DFT results

crystal  system  theory  remark  net Mo GPC at 200 °C [atoms/nm²]  net Mo GPC at 300 °C [atoms/nm²]  net Mo GPC at 400 °C [atoms/nm²]
molybdenum thermal ALD on Mo(110), metal precursor Mo(CH2CHCHCH2)3, co-reactant 1,3-C6H8 (1,3-cyclohexadiene)  doses: 10 Pa for 2 s then 100 Pa for 10 s, with 5 s purges, chd: 1,3-cyclohexadiene  a mean-field microkinetic model on optB88-vdW//rev-vdW-DF2 (worse than guessing on published processes)  this model missed its lab check; the precursor already loosens a ligand as it lands; the model has no sink for the precursor's carbon, so any that stays limits growth; no growth of Mo, with solid C favoured; that may be false, as this functional puts deposition too far uphill  0.00  0.00  0.00